First-principles data

compound	system	method	remark	result
interstitial-type O defect near the interface of an orthorhombic HfO$_2$(100) layer on non-crystalline SiO$_2$	z = 1.2 Å into a-SiO$_2$ (z = 0 at interface 1), nearest bonded atoms 2 O at q = +2, 1 Hf and 1 Si at q = -2	TASK	one site in one model; not converged with the cell's size; the same calculation in HSE06 missed its lab check	(0/-2) charge transition level above the VBM of orthorhombic HfO$_2$ 1.98 eV
an O vacancy near the interface of orthorhombic HfO2(100) on amorphous Al2O3	1.3 Å into the amorphous Al2O3 from interface 1, at a site bonded to 3 Al	hybrid DFT (HSE06)	one site in one model; a metastable level; includes a wider rearrangement of the stack; not converged with the cell's size; a lower structure may be missing; this method missed its lab check	(+2/+1) charge transition level above the VBM of orthorhombic HfO$_2$ 4.54 eV; (+2/+1) thermodynamic charge transition level referenced to the conduction-band minimum of orthorhombic HfO$_2$, positive downward 1.49 eV; thermodynamic transition level ε(+2/+1) relative to the valence band maximum of amorphous Al$_2$O$_3$ 4.17 eV; (+2/+1) charge transition level below the CBM of amorphous Al$_2$O$_3$ 1.27 eV